DFT results

| formula | space group | system | functional | remark | highest spin magnetic moment among all atomic sites [μ_B] |
|---|---|---|---|---|---|
| Ba4Ta2O9 | P63/m | P substituting for O (4-fold site), 1 in 18 | PBEsol | doubtful: differences from other cells or methods may come from unequal k-meshes, smearings or other settings | 0.465 |
| MgSnF6 | R-3 | Sb substituting for Sn, 1 in 4 | r²SCAN | doubtful: differences from other cells or methods may come from unequal k-meshes, smearings or other settings | 0.246 |
| orthorhombic CoAl2TeO8 | Cmmm | (010) slab, 9.5 Å film | r²SCAN | - | 0.877 |
| cubic Ra2LaOsO6 | Fm-3m | (110) slab, 6.1 Å film | PBEsol | not the ground state | 1.231 |